We ran r2SCAN+rVV10 on rev-vdW-DF2 geometries on an ordered monolayer of the phosphonic acid C10H6F17O3P (R-PO(OH)2 → RPO3* + H2, R = 1H,1H,2H,2H-perfluorodecyl) on bare Cu(111) (3.04 molecules per nm², 1 per cell) (remark: this kind of calculation missed its lab check; such changes were mostly too negative) and found that its change in work function after coating (Δφ) is 1.23 eV.

When an ordered monolayer of the phosphonic acid C12H11O3P (R-PO(OH)2 → RPO3H* + ½ H2, R = biphenyl-4-yl) on bare W(110) substrate (3.54 molecules per nm², 1 per cell) is calculated with BEEF-vdW on rev-vdW-DF2 geometries (remark: this kind of calculation missed its lab check; such changes were mostly too negative), the change in work function after coating (Δφ) is -2.10 eV.